DFT results

the reaction Mo((CH3)3CN)(N(CH3)2)* → Mo(N(CH3)2)* + (CH3)3CN* on Mo(321) was studied in harmonic transition-state theory on optB88-vdW//rev-vdW-DF2 (remark: the same calculation in rev-vdW-DF2 missed its lab check on barriers), where its common logarithm of the rate constant of the back reaction in s⁻¹ per site, at 300 °C and unit coverages equals 7.9.
Within harmonic transition-state theory on rev-vdW-DF2, the reaction O2* → 2 O* on Ru(0001) precovered with 2.9 tmm per nm² (1.02 nm² cell, tmm: trimethylenemethane) (remark: this method missed its lab check on clean surfaces' barriers; no saddle, as the path falls straight to the products) is found to have a common logarithm of the rate constant of the back reaction in s⁻¹ per site, at 300 °C and unit coverages of -17.3.
Within harmonic transition-state theory on optB88-vdW//rev-vdW-DF2, SiFCH3* → SiCH3* + F* on the Si-terminated tetragonal MoSi2(112) surface (remark: the same calculation in rev-vdW-DF2 missed its lab check on barriers; the surface itself rearranges; a lower minimum than the products' lies just after the saddle) is found to have a common logarithm of the rate constant of the back reaction in s⁻¹ per site, at 300 °C and unit coverages of 4.4.
the reaction Rh(acac)3* → Rh(CH3C(O)CHC(CH2)O)(acac)2* + H* on Rh(111) precovered with 23.5 B per nm² (1.57 nm² cell, acac: acetylacetonate) was studied in harmonic transition-state theory on r²SCAN+rVV10//rev-vdW-DF2 (remark: the same calculation in rev-vdW-DF2 missed its lab check on clean surfaces' barriers; the surface itself rearranges; the layer rearranges into a higher form than its reference, and a lower one may exist; the layer has a lower arrangement that the search missed; the search may have missed a lower arrangement of the layer; the slab's lower magnetic state isn't used), where its common logarithm of the rate constant of the back reaction in s⁻¹ per site, at 300 °C and unit coverages equals -19.4.
the cleavage of adsorbed CH3O into adsorbed HCHO and one H adatom on the Si-terminated (021) face of TiSi2 in the C49 structure (lattice constants ordered a < c < b) was studied in harmonic transition-state theory on optB88-vdW//rev-vdW-DF2 (remark: the same calculation in rev-vdW-DF2 missed its lab check on barriers; the surface itself rearranges), where its common logarithm of the rate constant of the back reaction in s⁻¹ per site, at 300 °C and unit coverages equals 1.7.